Calculations on CuPbAsO4 [P-1, No. 2] (+1.5% biaxial strain parallel to (001)) with r²SCAN yield a ΔE vs. the undeformed cell of 1.879 meV per atom and an average in-plane stress (tensile positive) of 1.271 GPa.
Calculations on NbGa3 [I4/mmm, No. 139] (+1.6% [001] uniaxial strain, lateral dimensions fixed) with r²SCAN (remark: doubtful) yield an ab-plane electron-phonon resistivity at room temperature of 26.44 μΩ-cm, a c-axis electron-phonon resistivity at room temperature of 26.80 μΩ-cm, an EPC constant λ of 0.119 and an electronic MFP λ_e (T = 300 K) of 26.84 nm.
Calculations on ordered In0.5Al0.5P0.5Sb0.5 [Pmc2_1, No. 26] with B3PW91 yield a computed minimum vertical band gap of 1.450 eV.
Calculations on SrLaAu2P2 [P-3m1, No. 164] with HSE06 yield a computed band gap E_g of 0.00 eV.
With HSE06, we obtain for Cd2OTe [I-42d, No. 122] (-1.5% biaxial strain parallel to (001)) a cell volume per atom of 23.6 Å³/atom.
With PET-OMAD-S (machine-learned potential), we obtain for V6In2N [Fm-3m, No. 225] a K_0 of 188 GPa.
Calculations on Ca3SeTe2 [P-3m1, No. 164] with r²SCAN yield a cell volume per atom of 30.4 Å³/atom.
Calculations on Rh2PdAuNi4Ge4 [I4mm, No. 107] (+1.6% biaxial strain parallel to (001)) with PBEsol yield a DOS within ~0.4 eV of E_F of 0.341 states/eV per atom, a ΔE vs. the undeformed cell of 5.592 meV per atom and an average in-plane stress (tensile positive) of 4.042 GPa.
With PBEsol, we obtain for ordered GaP0.25As0.25Sb0.5 [Pmm2, No. 25] (-0.75% uniaxial strain parallel to [010]) a ΔE vs. the undeformed cell of 0.304 meV per atom and a uniaxial stress (tension positive) of -0.581 GPa.
With HISS, we obtain for Zr2TiVN4 [P3m1, No. 156] (using the Zr2TiNbN4 cell parameters) a DOS within ~0.2 eV of E_F of 0.370 states/eV per atom.
With PBEsol, we obtain for LaGa3 [Pmmn, No. 59] an electron-phonon resistivity at 300 K of 27.0 μΩ-cm.
Calculations on Na2PbSnCl6 [R3] (-2% uniaxial strain along [0001]) with r²SCAN yield a lowest zone-center optical phonon frequency (negative if imaginary) of 53.43 cm^-1, an average ε_∞ of 3.380, an isotropically averaged refractive index n(λ → ∞) of 1.838 and a birefringence (n_e − n_o) of -0.016.
With PBEsol, we obtain for PtCo2Al [I-4m2] a longitudinal sound speed in the polycrystalline material of 5.222 km/s, a polycrystalline shear wave velocity of 2.558 km/s and a θ_D from elastic constants of 370.8 K.
With PBEsol, we obtain for HfVPt2 [Imma, No. 74] a DOS within ~0.4 eV of E_F of 0.756 states/eV per atom and a maximum phonon frequency at Γ (simulation cell) of 250.7 cm^-1.
With PET-OMAD-S (machine-learned potential), we obtain for Ga4AlAsP4 [R3m] a ΔH_f of -0.41 eV/atom.
With r²SCAN, we obtain for Cu2HgSnSTe3 [Cm, No. 8] (at 1.5 GPa) a lowest zone-center optical phonon frequency (negative if imaginary) of 34.13 cm^-1.
Calculations on Cs2TeO4 [I4/mmm] with r²SCAN yield a crystallographic density D_x of 5.932 g/cm³, a nearest-neighbor distance averaged over all atoms of 2.209 Å, a unit-cell edge length a of 4.054 Å, a c lattice constant of 15.58 Å and a ⟨d⟩ from the Cs site to its 9 NNs of 3.109 Å.
With HISS, we obtain for SrGeCl6 [Fm-3m, No. 225] a m_e* of 0.47 m0.
With LDA, we obtain for Cs2SnCl3Br [I4mm, No. 107] a cell volume per atom of 35.9 Å³/atom.
Calculations on Ta6WPt [I4/mmm, No. 139] with HSE06 yield a K_0 of 235 GPa.
Calculations on tin(IV) selenide [I-42d, No. 122] (-4.5% uniaxial strain parallel to [110]) with HSE06 yield a lowest zone-center optical phonon frequency (negative if imaginary) of 40.34 cm^-1.
Calculations on cesium hexafluorotantalate(V) [Fm-3m, No. 225] with TM yield a cell volume per atom of 29.1 Å³/atom.
Calculations on LuCuO2 [P6_3/mmc, No. 194] (-0.5% biaxial strain parallel to (10-10)) with r²SCAN yield a computed band gap E_g of 2.81 eV.
Calculations on TiMoRu3Co3 [P4mm] with PBEsol yield a single-crystal elastic constant C33 of 387.9 GPa, a single-crystal elastic constant C44 of 178.9 GPa, a Poisson's ratio (Hill) of 0.295, a longitudinal sound speed in the polycrystalline material of 6.622 km/s, a polycrystalline shear wave velocity of 3.570 km/s and a θ_D from elastic constants of 511.5 K.
Calculations on Si3GeSn2 [I-4m2, No. 119] (+2% biaxial strain parallel to (001)) with LDA yield a cell volume per atom of 25.3 Å³/atom.
With r²SCAN, we obtain for ZrRuFePb [F-43m] (remark: without LO-TO splitting) a top zone-centre optical mode of 212 cm^-1.
With LDA, we obtain for La2Ag3Al [Cm, No. 8] (remark: doubtful: it includes the strain energy of another functional's geometry) a ΔH_f of -0.34 eV/atom.
With HSE06, we obtain for AgAu2Al [Cm, No. 8] a computed band gap E_g of 0.00 eV.
With PBEsol, we obtain for MgLa2Al [Fm-3m, No. 225] a DOS within ~0.2 eV of E_F of 0.828 states/eV per atom, a mean carrier speed at the Fermi energy of 2.879 10⁵ m/s, a Hill shear modulus of 26.40 GPa, a Hill Young's modulus E_H of 66.07 GPa, a single-crystal elastic constant C11 of 60.99 GPa and a single-crystal elastic constant C12 of 35.89 GPa.
Calculations on Hg2SeTe [R3m] with r²SCAN (remark: without LO-TO splitting) yield a top zone-centre optical mode of 167 cm^-1.
Calculations on Hf3ZrCN3 [Pmmm, No. 47] with HSE06 yield a DOS within ~0.2 eV of E_F of 0.240 states/eV per atom, a Hill shear modulus of 187.6 GPa, a Hill Young's modulus E_H of 458.0 GPa, a Poisson's ratio (Hill) of 0.221, a longitudinal sound speed in the polycrystalline material of 6.631 km/s and a polycrystalline shear wave velocity of 3.969 km/s.
Calculations on CaSb2HfO6 [R3] (on the lattice of CaSb2TiO6) with PBEsol yield a static dielectric constant ε_0 of 15.1.